Simulation summary

According to rev-vdW-DF2//r2SCAN+rVV10, the reaction N-H* + SiH4 → N-SiH3* + H2 on NH₂/NH-terminated amorphous Si₃N₄ (4.3 NH₂/nm², 4.3 NH/nm²) (A = 1.16 nm² per cell) (remark: r2SCAN+rVV10 missed its lab check on barriers; its edge-sharing tetrahedra may be unusually reactive; one patch of a glass that a learned potential made; the saddle may be that of another motion; the slab has a lower form) has an E_TS − E_IS, with the adsorbed state as initial state (IS) of 1.44 eV and a ΔE_TS (vs. separated reactants) of 1.10 eV.
At the PBEsol on r2SCAN+rVV10 geometries level, a free-standing Hf₀.₅Zr₀.₅O₂ slab (parent phase: tetragonal P42/nmc, orientation: (110), cation layers: 4) (2 O replaced (2 F for each) per 26 Å² surface cell per side, layer-by-layer Hf/Zr ordering, indices of the 3.6 × 3.6 × 5.2 Å bulk cell) (remark: not checked against measurements) shows a polymorph energy of the bulk from which the slab was cut, measured from the monoclinic (P21/c) bulk of 106.6 meV per cation.
According to transition-state theory on PBEsol with r2SCAN+rVV10's prefactor, a single W adatom on a bilayer of Mo adopting the in-plane lattice of W(110) (remark: not checked against measurements; the added element's arrangement is assumed) has a per-path rate constant for hopping in the lowest-barrier direction at 25 °C of 0.35 s⁻¹, a per-path rate constant for hopping in the lowest-barrier direction at 100 °C of 120 s⁻¹, a per-path rate constant for hopping in the lowest-barrier direction at 250 °C of 98000 s⁻¹ and a per-path rate constant for hopping in the lowest-barrier direction at 400 °C of 4e+06 s⁻¹.
At the r2SCAN meta-GGA level, cadmium replacing platinum at the intrinsic stacking fault on the (111) plane in platinum (Fm3̄m) (remark: this method missed its lab check) shows a Δγ per 1% of sites (dilute random solution estimate) of -7.2 mJ/m².
At the optB88-vdW//r2SCAN+rVV10 level, the reaction [C2H5O]* + Hf(NMe2)4 → NMe2* + [C2H5O]Hf(NMe2)3 (Hf(NMe2)4 = tetrakis(dimethylamido)hafnium) at a full inhibitor layer of ethanol (bound by EtOH + OH* → C2H5O* + H2O; 5.9 per nm²) on non-crystalline HfO₂ with 6.7 surface OH groups per square nanometer (A = 1.19 nm² per cell) (remark: not checked against measurements; from a constrained structure, not a true saddle; one patch of a glass that a learned potential made) shows a ΔE_TS (vs. separated reactants) of 1.44 eV and an E_TS − E_IS, with the adsorbed state as initial state (IS) of 2.53 eV.
According to r2SCAN+rVV10, the reaction O-H* + HfCl4 → O-HfCl3* + HCl (first ligand exchange) on non-crystalline InGaZnO₄ with 6.9 surface OH per nm² (A = 1.16 nm² per surface cell) (remark: one patch of a glass that a learned potential made) has a difference in zero-point energy between the transition state and the separated reactants of -0.10 eV and a ΔE_ZPE of the overall reaction, from separated reactants to separated products of -0.10 eV.
At the ωB97M-V//ωB97X-D3(BJ) level, the gas-phase ion-pair process e⁻ + Ta(SiCl₃)Cl₄ → TaCl₄⁺ + SiCl₃⁻ + e⁻ (remark: not checked against measurements) shows a thermochemical onset at 0 K of 6.15 eV.
According to ωB97M-V/SMD//B3LYP-D4 with 12 explicit outer waters and a learned potential's vibrations, the aqueous conversion of [TaO(C2HO4)(C2O4)(H2O)2] (pentagonal bipyramidal, singlet, ligand bound by 4 carboxyl O, protonated at carboxyl O) to [Ta(C2O4)2(OH)(H2O)2] (capped octahedral, singlet, ligand bound by 4 carboxyl O) (balanced by liquid water; ligand, in any protonation state: oxalate) (remark: not checked against measurements; unsure by about 10 kJ/mol) has a standard Gibbs free energy change at 25 °C of 13.0 kJ/mol.